Compound, Space group, Case, Method, Remark, Result
ordered AlP0.5As0.25Sb0.25(11-20) surface, P3m1, 8.0 Å thin film, HSE06 hybrid DFT, -, E_surf 0.63 J m⁻²
ferrosoferric oxide, I41/amd, "Bi_Fe (4-fold site), substitution level 1/12", r2SCAN meta-GGA, -, a-axis lattice constant 6.069 Å; c-axis lattice parameter 8.561 Å; average of the 4 shortest interatomic distances from the doping site 2.179 Å; relative change in volume per atom 4.500 %
neodymium monotelluride, -, "(001) surface slab, ~10 Å thick, outermost Nd replaced by Y", r2SCAN meta-GGA, -, N(E) within ~0.2 eV of E_F 1.065 states/eV per atom; spin polarization near the Fermi level 63.94 %; largest atomic spin magnetic moment 3.071 μB
Cd2ZrO4, P4322, -, DFT (PBEsol), -, strong optical absorption onset E_onset at 10 μm⁻¹ 3.241 eV; optical reflectivity at a wavelength of 589 nm 17.07 %; refractive index at 589 nm 2.408; 589 nm extinction coefficient 0.020; refractive index at 193 nm 1.962; 193 nm extinction coefficient 1.080
Sc6SiSe5(010) surface, C2/m, 17.2 Å thin film, r2SCAN meta-GGA, -, mean nearest-neighbour distance 2.638 Å; slab thickness between the outermost nuclei 15.71 Å; minimum interatomic distance 2.511 Å
ordered Ga0.5Al0.5As0.5Sb0.5, Cm, -, HSE03, -, N(E) within ~0.2 eV of E_F 0.321 states/eV per atom; ⟨v_F⟩ 10.37 10⁵ m/s
Hf4PdPtNi2Si4, Pm, -, MACE-MPA-0 (machine-learned potential), -, E_form -0.80 eV atom⁻¹
Mg4HfZrPb2, P4/mmm, -, HISS, -, calculated bandgap energy 0.00 eV
La2Pd3IrSn4, C222, "In substituting for Pd (4-fold site), 1 in 9", GAM, doubtful: it includes the strain energy of another functional's geometry, substitutional energy 1.22 eV
MnFeB8, P2/m, -, SevenNet-0 (machine-learned potential), -, incompressibility 239 GPa
V5W3Sn, Imm2, -, r2SCAN meta-GGA, -, theoretical density 11.33 g/cc; mean nearest-neighbour distance 2.583 Å; a-axis lattice constant 3.133 Å; b lattice parameter 9.324 Å; c-axis lattice parameter 9.285 Å; mean nearest-neighbour (NN) distance of vanadium for a coordination number of 2 2.575 Å
Y2Co3RhB4C2, C222, -, OFR2, doubtful: it includes the strain energy of another functional's geometry, energy relative to the composition-weighted average of YRh2B2C and YCo2B2C in their I4/mmm forms 5.085 meV/atom
HfNi2ZnAl4, I4/mmm, "neutral V_Hf, 32 atoms/cell", r2SCAN+rVV10, -, N(E) within ~0.4 eV of E_F 0.373 states/eV per atom
Ba2LaRhO6(110) surface, Fm-3m, 6.0 Å thin film, HSE06 hybrid DFT, -, EA 2.80 eV
ordered TaW1.5Mo0.5N3, Cm, "neutral W_Ta (site 2 of 2), supercell size: 36 atoms, reference: pure elements", MACE-MPA-0 (machine-learned potential), -, energy of formation 1.56 eV
ordered Cd0.75Hg0.25Se0.5Te0.5, Amm2, -, HSE06 hybrid DFT, -, calculated width of the largest electronic gap close to E_F 0.835 eV; calculated highest occupied to lowest unoccupied eigenvalue gap 0.835 eV
molybdenum dioxydichloride, Cc, "free-standing 2D crystal, 1 layer thick", r2SCAN meta-GGA, -, ionization potential 8.43 eV
SnPt4S10, P-1, "In_Pt (site 2 of 2), substitution level 1/8", HSE06 hybrid DFT, doubtful: it includes the strain energy of another functional's geometry, substitutional energy 1.16 eV
FeIrMnAl, F-43m, -, DFT (PBEsol), -, calculated bandgap energy 0.00 eV
KCr3S5, C2/m, "neutral V_Cr (site 4 of 4), 36 atoms/cell", ωB97X, not the ground state; doubtful, calculated width of the largest electronic gap close to E_F 4.724 eV; calculated highest occupied to lowest unoccupied eigenvalue gap 4.724 eV; total spin magnetic moment of the cell 30 μB
Ir4Co5, -, "(110) film, about 11 Å thick ({100} on the underlying cubic axes)", r2SCAN meta-GGA, -, N(E) within ~0.2 eV of E_F 1.103 states/eV per atom; spin polarization near the Fermi level -24.52 %; largest atomic spin magnetic moment 2.107 μB
AgCN4H4, P-1, "Pt_Ag, substitution level 1/4", HSE06+D3(BJ), doubtful: it includes the strain energy of another functional's geometry, substitutional energy 1.36 eV
Sc4CNSe2, P2/m, "neutral N_C, supercell size: 32 atoms, reference: pure elements", r2SCAN meta-GGA, -, energy of formation -1.87 eV
SrInAlTe4(100) surface, P4/nbm, 8.2 Å thin film, r2SCAN meta-GGA, -, E_surf 0.20 J m⁻²
YMoN3, P21/m, "(010) surface, 5.4 Å film", HSE06 hybrid DFT, -, calculated lowest direct bandgap 2.116 eV
Sc3Hf3Ti2N8, R-3m, -, r2SCAN meta-GGA, -, N(E) within ~0.4 eV of E_F 0.317 states/eV per atom; energy relative to the composition-weighted average of Sc3Hf5N8 and Sc3Ti5N8 in their R-3m forms 15.18 meV/atom
cubic perovskite BaNbO3, Pm-3m, -, r2SCAN meta-GGA, -, calculated bandgap energy 0.00 eV
ordered PbSe0.375Te0.625, P2/m, -, DFT (PBEsol), -, strong optical absorption onset E_onset at 10 μm⁻¹ 1.149 eV; optical reflectivity at a wavelength of 589 nm 68.44 %; refractive index at 589 nm 5.661; 589 nm extinction coefficient 5.232; refractive index at 193 nm 1.350; 193 nm extinction coefficient 1.607
Y4HfN5, I4/m, "P_N (next to 2 Hf and 4 Y), substitution level 1/15", r2SCAN meta-GGA, -, substitutional energy 2.27 eV
CrRu2(10-10) surface, P63/mmc, 10.7 Å thin film, r2SCAN meta-GGA, doubtful, electron work function 4.23 eV
MgY2Te4, I41/amd, "P_Te, substitution level 1/16", HSE06 hybrid DFT, "doubtful: a missing or small moment may come from starting with too little spin, or none", calculated highest occupied to lowest unoccupied eigenvalue gap 0.000 eV
RuPtNi2Al4, P4mm, "neutral Pt vacancy, 32-atom cell, from the pure elements", MS0, doubtful: it includes the strain energy of another functional's geometry, energy of formation 2.14 eV